Computed values

Crystal & Space group & Functional & Remark & Magnetic moment [μB per atom] \\
\hline
La₃N₄P₂Ta₂ & I4/mmm & r²SCAN & - & 0.00 \\
Mn3O8 & P-3 & r2SCAN+U & - & 0.45 \\
ZrAs (zirconium monoarsenide) & P6₃/mmc & PBE & - & 0.00 \\
Li₇S₁₁Sb₃ & P1 & r²SCAN & - & 0.00 \\
Al₃MgN₅Ti & R3m & HSE06 & - & 0.00 \\
H₂LaPt₂ & P6/mmm & r²SCAN & - & 0.00 \\
1T-chromium diselenide & - & r2SCAN+rVV10 & - & 0.77 \\
Br₁₂Mn₃Rb₄ & R3̄m & r2SCAN+U+rVV10 & the magnetic order is undecided & 0.68 \\
Ge₃Zr₅ & P6₃/mcm & r²SCAN & - & 0.00 \\
AgSnSe₂ (silver tin diselenide) & R3̄m & r2SCAN+rVV10 & - & 0.00 \\
Al₆Cd₂S₉Se₂ & P1 & r²SCAN & - & 0.00 \\
AuGeTb & P6₃mc & r²SCAN & 4f moments left out & 0.00 \\
AsBiK & C2/m & r2SCAN+rVV10 & - & 0.00 \\
SeS₂ (selenium disulfide) & C2 & r²SCAN & - & 0.00 \\
O₅OsRb₂ & I4mm & PBE & - & 0.00 \\
As₂BeKNi₅ & P4/mmm & r²SCAN & - & 0.00 \\
Gd3Al2CN3 & R3m & r²SCAN & - & 0.00 \\
Cu₂F₁₂Sr₅ & I4/mmm & r2SCAN+rVV10 & - & 0.00 \\
CaV₂O₆ (calcium metavanadate) & C2/m & r2SCAN+U & - & 0.00 \\
Ba3MgZn2Si3 & P-62m & r²SCAN & - & 0.00 \\
CuGa₂Hf₂Y & Cmcm & r²SCAN & - & 0.00 \\
BBeEuF₇ & R3m & r²SCAN & the magnetic order is undecided & 0.70 \\
AlGeHSr & P3m1 & PBE & - & 0.00 \\
Co₂NbO₆ & P4₂/mnm & r²SCAN & - & 0.11 \\